Simulation summary

Compound & Symmetry & System & Theory & Remark & Result \\
\hline
TiN & Fm$\bar{3}$m, cubic & suspended 0.94 nm diameter [111]-oriented nanowire, 54-atom Ti$_{27}$N$_{27}$ repeat unit & PBEsol on rescaled r2SCAN geometries & functionals differ widely on its moments & maximum atomic magnetic moment 0.17 Bohr magnetons; minimum local magnetic moment (negative if antiparallel to the largest) -0.01 Bohr magnetons; net magnetic moment per 54-atom cell (sum of atomic moments) 2.05 Bohr magnetons \\
reactant complex of the gas-phase abstraction TiCpCl3 + H → TiCpCl2 + HCl & - & spin doublet & ωB97M-V//ωB97X-D3(BJ) & not checked against measurements & ΔH_298 with respect to the isolated reactants 0.8 kJ mol⁻¹ \\
homogeneous gas-phase protolytic reaction between MoO$_2$F$_2$ and HCl producing MoO$_2$ClF and HF & - & - & PBE0-D3(BJ)//ωB97X-D3(BJ) & the same calculation in ωB97M-V missed its lab check on transition metals' reaction enthalpies & enthalpy change from reactants to products at 298 K -3.8 kJ mol⁻¹ \\
YIrGe$_2$ & Immm, orthorhombic & r²SCAN geometry, a < b < c setting & PBEsol + Boltzmann transport with a constant mean free path & the same calculation in r2SCAN missed its lab check; so anisotropic that a polycrystal's value can lie far from the mean & initial slope dρ_H/dB of the ordinary Hall resistivity for B ∥ a at 295 K (negative if electron-like) -23.2 ×10⁻¹⁰ m³/C; low-field ordinary Hall constant at 295 K for a field applied along the b direction (positive if hole-like) 5.27 ×10⁻¹⁰ m³/C; low-field ordinary Hall coefficient R$_H$ at 295 K for B ∥ c 3.18 ×10⁻¹⁰ m³/C; ordinary Hall effect (OHE) coefficient averaged over orientations at 295 K (weak field, negative for electrons) -4.92 ×10⁻¹⁰ m³/C \\
Zr(NMe2)4 adsorbed on bare β-Ga2O3(010) & - & associative (non-dissociative) adsorption at 0.73 nm⁻² & r2SCAN+rVV10 & partly dissociated, with a bond stretched by over 18%; the surface is metastable, as it has a lower form; a bond of the surface opens & shortest bond from adsorbate Zr to surface O 2.06 Å; shortest bond from adsorbate N to surface Ga 1.94 Å; maximum adsorption-induced Zr–N bond length change 0.505 Å; maximum adsorption-induced C–N bond length change 0.045 Å; maximum adsorption-induced C–H bond length change -0.010 Å \\
gas-phase reaction InBr3(C2H4) → InBr3 + C2H4 & - & - & PBE0-D3(BJ) & - & d(In-C) to the leaving ligand in the reactant 2.758 Å; Wiberg-Mayer bond order to the leaving group (total) 0.27; atoms-in-molecules (AIM) charge on the leaving ligand in the reactant 0.11 e; electronic dissociation energy with fragments kept at their geometries in the reactant 66 kJ mol⁻¹ \\
Si3N4 & - & recoiling Si atom, β-Si3N4 structure, bonded to 4 N, 182-atom cell at 0 K, kicked about 3° off [10-10], 51° from pointing at a bonded neighbour, on a line that passes 1.1 Å from the Si atom 2.8 Å ahead, one trajectory after a recoil of 35.7 eV & r2SCAN molecular dynamics & - & potential energy relative to the perfect crystal at 3.59 fs 4.87 eV; potential energy relative to the perfect crystal at 5.06 fs 7.75 eV; potential energy relative to the perfect crystal at 7.39 fs 10.52 eV; potential energy relative to the perfect crystal at 10.83 fs 13.94 eV; potential energy relative to the perfect crystal at 16.9 fs 16.91 eV; potential energy relative to the perfect crystal at 24.93 fs 19.84 eV \\
amorphous form of InGaZnO$_4$ & - & H atom (neighbours Ga at 1.77 Å (which has 3 O), In at 2.06 Å (5 O), In at 2.07 Å (5 O); nearest O at 2.44 and 2.69 Å; H at 2.27 Å) at an O vacancy holding two H (charge 0; as two H on metals; the missing O was bonded to 3 In and 1 Ga; nearest metals Ga at 1.7 Å, In at 2.1 Å, In at 2.3 Å, In at 2.6 Å and Zn at 3.4 Å) & HSE06 on r2SCAN geometries & such values missed their lab check, which had only other elements; a learned potential made the glass; the sign means little, as η is near 1 & ²H quadrupole coupling constant C_Q 0.037 MHz; quadrupolar asymmetry parameter η$_Q$ 0.93 \\
CaSb$_2$ & P2$_1$/m, monoclinic & geometry optimized at the r²SCAN level, axis convention b < a < c & r2SCAN & without dispersion, so weakly bound layers or chains may lie too far apart & ⟨v$_F$⟩ 5.50 ×10⁵ m/s \\
HF-dosed SiO$_2$ (0001) surface (α-quartz, initially 9.7 geminal Si-OH per nm²) after adsorption of 4.2 HF per nm² & - & cell area 1.44 nm² & rev-vdW-DF2//r2SCAN+rVV10 & a rebuilt layer, which a real surface needn't reach & vacuum potential energy step change from the unmodified surface, relative to the deep-slab potential -0.49 eV \\
the gas-phase reaction PH2(OEt) → PH3 + MeCHO & - & - & transition-state theory on ωB97M-V//PBE0-D3(BJ) & not checked against measurements & lg(k∞/s⁻¹) at T = 200 °C -22.4; lg(k∞/s⁻¹) at T = 300 °C -16.1; lg(k∞/s⁻¹) at T = 400 °C -11.7 \\
gas-phase reaction As(nPr)Cl2 → AsCl2 + nPr & - & - & a collision-limit estimate on PBE0-D3(BJ) & not checked against measurements & log10 of an upper bound on the high-pressure rate constant in s⁻¹ at 200 °C -7.3; log10 of an upper bound on the high-pressure rate constant in s⁻¹ at 300 °C -2.5; log10 of an upper bound on the high-pressure rate constant in s⁻¹ at 400 °C 0.8 \\
an O vacancy near the interface of amorphous Al2O3 on amorphous In3GaZn2O8 & - & 2.3 Å into the amorphous In3GaZn2O8 from interface 1, at a site bonded to 2 Ga + 1 Zn, Fermi level at the VBM of amorphous In3GaZn2O8, against O2 molecules & r2SCAN & one site in one model; includes a wider rearrangement of the stack; not converged with the cell's size; a lower structure may be missing; not checked against measurements & formation energy of the defect with charge q = +2 -0.01 eV \\
Si(111) with every atop Si site capped by one H atom & - & ordered monolayer of the alkene C6H12 (Si-H* + R-CH=CH2 → Si-CH2CH2R*, R = butyl), 3.91 molecules/nm², 2 per cell & r2SCAN+rVV10 on rev-vdW-DF2 geometries & this kind of calculation missed its lab check; such changes were mostly too negative & work function change upon coating (vacuum level shift, no band bending) -0.73 eV \\
cyclo[CH(O)CH$_2$CH$_2$CHCHCH]* → chd* + O* on Ru(10$\bar{1}$1) & - & chd: 1,3-cyclohexadiene & optB88-vdW//rev-vdW-DF2 & not checked against measurements & reaction energy for separately adsorbed reactants and products -0.85 eV \\
non-crystalline In-Ga oxide of metal composition In:Ga = 1:1 & - & O atom (neighbours Ga at 1.87 Å (which has 5 O), In at 2.09 Å (6 O), In at 2.19 Å (4 O), In at 2.40 Å (6 O); 3.54 Å from the defect) at an O vacancy (charge +1; the missing O was bonded to 2 In and 1 Ga; nearest metals In at 2.0 Å, In at 3.0 Å, Ga at 3.1 Å, Ga at 3.2 Å and Ga at 3.3 Å) & LAK on r2SCAN geometries & not checked against measurements; a learned potential made the glass; this form is never the stable one in HSE06 & oxygen-17 isotropic hyperfine coupling (HFC) -74.5 MHz; smallest-magnitude principal component of the oxygen-17 hyperfine interaction -62.7 MHz; intermediate-magnitude principal component of the oxygen-17 hyperfine interaction -63.0 MHz; ¹⁷O hyperfine coupling A$_{zz}$ (largest-magnitude principal value) -97.7 MHz \\
polar orthorhombic (Pca21) ZrO2 with Al on 6.25% of the cation sites and compensating vacancies on 1.56% of the O sites & - & clamped to the polar phase's (001) plane at 0% biaxial strain, in its own lowest orientation, one quasi-random Zr30Al2O63 cell & r2SCAN+rVV10 & - & cell volume divided by the number of cation sites 33.60 Å³; σ$_{in}$-plane, mean (+ tensile, − compressive) 0.0 GPa \\
Rh & Fm-3m & under a constant hydrostatic pressure of 8 GPa, in tension along [111], other stresses relaxed, stress and strain counted from the hydrostatic state & r2SCAN & run without spin, though a magnetic state lies lower at the highest stress & σ$_{true}$ (tension, ε = 1%) 5.22 GPa; σ$_{true}$ (tension, ε = 2.5%) 12.4 GPa; σ$_{true}$ (tension, ε = 5%) 22.5 GPa; σ$_{true}$ (tension, ε = 7.5%) 30.5 GPa \\
individual Cu ad-atom on Cu(100) whose topmost layer has one in four atoms replaced by Zr & - & - & r2SCAN+rVV10 & the added element's arrangement is assumed & adatom–Cu bond length (shortest) at the lowest-barrier diffusion transition state 2.24 Å; elevation above the unadsorbed surface's outermost atom at the activated state of the easiest hop 1.48 Å; Bader charge at the transition state for the most favourable hop -0.32 e; magnitude of the adatom's Hirshfeld magnetic moment (spin only) at the easiest hop's transition state 0.00 Bohr magnetons \\
polar orthorhombic (Pca21) HfO$_2$ with Sc on 6.25% of the cation sites and compensating vacancies on 1.56% of the O sites & - & (001)-oriented film, ε = +3% (biaxial), one Hf$_{30}$Sc$_2$O$_{63}$ special quasirandom structure, monodomain, x1 along the long cell axis, x3 along P referenced to fluorite & PBEsol & not checked against measurements & elastic modulus C44 76 GPa; elastic modulus C55 48 GPa; elastic modulus C66 85 GPa \\
hydroxylated monoclinic HfO2(-111), with 2.3 terminal OH and 2.3 bridging OH per nm² & - & Zr atom (in Cl3Zr; bonded to 3 Cl, and to 3 O of the surface) of reacted ZrCl4 (split into Cl3Zr (on Hf and O) and Cl (on Hf)), coverage 0.76 per nm² & r2SCAN ΔSCF on r2SCAN+rVV10 geometries & not checked against measurements; other products may be lower; less sure for a transition metal in a compound & zirconium 3d5/2 core-electron binding energy shift (ΔCEBE) from Zr bonded to 4 Cl in gaseous ZrCl$_4$ -2.16 eV; initial-state part of BE(Zr 3d5/2) − BE(3d5/2 of Zr bonded to 4 Cl in ZrCl$_4$ gas) -0.94 eV; final-state term of ΔBE(Zr 3d5/2) vs. gas-phase ZrCl$_4$ (reference Zr bonded to 4 Cl) -1.22 eV \\
isolated neutral Mn–Sn atom pair & - & lowest electronic state found, positive when Sn carries the partial positive charge & scalar-relativistic r2SCAN & - & permanent dipole moment (PDM) at R = 0.3 Å 1.93 D; permanent dipole moment (PDM) at R = 0.35 Å 2.12 D; permanent dipole moment (PDM) at R = 0.4 Å 1.35 D; permanent dipole moment (PDM) at R = 0.45 Å 0.15 D; permanent dipole moment (PDM) at R = 0.5 Å -0.19 D; permanent dipole moment (PDM) at R = 0.6 Å 0.75 D \\
(100) surface of β-ZrF$_4$ & - & reaction Zr(PMe3)* + 4 F* → Zr vacancy + ZrF4(PMe3)(g) at a top Zr atom (originally bonded to 6 F), cell area 1.54 nm² & rev-vdW-DF2//r2SCAN+rVV10 & not checked against measurements & energy change on desorption of the etch product 3.22 eV \\
antiphase boundary on (1 0 0) with displacement vector 1/3[0 0 1] in C11b WSi2 & - & - & r2SCAN & - & maximum interstitial hole radius, hole centre to nearest atom centre 1.84 Å \\